DFT results

1. Ta₄NbGeB₂ (I4/mcm, #140): DFT-r2SCAN N(EF) with SOC 0.28 per eV per atom
2. Ta3Nb3Ru2 (Immm): DFT-r2SCAN N(EF) with SOC 0.42 per eV per atom, SOC-corrected cohesive energy 7.00 eV atom⁻¹
3. Ba₂Mg₂SnSi (P4mm, #99): DFT-r2SCAN N(EF) with SOC 0.08 per eV per atom
4. La2Os2Cl (P63/mmc): r²SCAN+rVV10 N(EF) with SOC 0.62 per eV per atom, SOC-corrected cohesive energy 6.12 eV atom⁻¹
5. Y₄PdPt₅ (C2/m, #12): DFT-r2SCAN N(EF) with SOC 0.55 per eV per atom
6. CrMnFeSb (F4̄3m, #216): DFT-r2SCAN N(EF) with SOC 0.28 per eV per atom
7. CaY₅Bi₆ (C2/m, #12): r²SCAN+rVV10 N(EF) with SOC 0.21 per eV per atom
8. HfVB₄ (Immm, #71): DFT-r2SCAN N(EF) with SOC 0.26 per eV per atom, SOC-corrected cohesive energy 6.75 eV atom⁻¹
9. YAm₄N₅ (I4/m, #87): DFT-r2SCAN N(EF) with SOC 1.12 per eV per atom
10. VRhPt₆ (P4/mmm, #123): DFT-r2SCAN N(EF) with SOC 1.27 per eV per atom, SOC-corrected cohesive energy 5.36 eV atom⁻¹
11. Fr₂KCu₂Cl₆ (C2/m, #12): r²SCAN+rVV10 N(EF) with SOC 0.68 per eV per atom
12. Mg4PtSn (C2/c): DFT-r2SCAN N(EF) with SOC 0.33 per eV per atom
13. La₇SbS₅ (Cmcm, #63): r²SCAN+rVV10 N(EF) with SOC 0.60 per eV per atom
14. Ca₂Ce₃NpN₆ (C2/m, #12): DFT-r2SCAN N(EF) with SOC 0.54 per eV per atom
15. La3Pt2B2N3 (I4/mmm): DFT-r2SCAN N(EF) with SOC 0.22 per eV per atom, SOC-corrected cohesive energy 6.17 eV atom⁻¹
16. Ti₃Nb₃Sb₂ (Pmm2, #25): DFT-r2SCAN N(EF) with SOC 1.16 per eV per atom
17. Y₂Au₅Ga₃ (Cmc2₁, #36): DFT-r2SCAN N(EF) with SOC 0.40 per eV per atom
18. VNi12Sb3 (P4/mmm): DFT-r2SCAN N(EF) with SOC 0.77 per eV per atom
19. Hf₆C₃O₂N (C2/m, #12): DFT-r2SCAN N(EF) with SOC 0.23 per eV per atom, SOC-corrected cohesive energy 7.57 eV atom⁻¹
20. Pd₆AgSn (P4/mmm, #123): DFT-r2SCAN N(EF) with SOC 0.72 per eV per atom
21. Ce₅AmN₆ (C2/m, #12): DFT-r2SCAN N(EF) with SOC 0.90 per eV per atom
22. La₂Au₃GaGe₄ (P4̄m2, #115): DFT-r2SCAN N(EF) with SOC 0.21 per eV per atom
23. Sr₂MgPt₃Sn₄ (P4̄m2, #115): DFT-r2SCAN N(EF) with SOC 0.45 per eV per atom
24. LaPdAgSn₂ (P4/nmm, #129): DFT-r2SCAN N(EF) with SOC 0.36 per eV per atom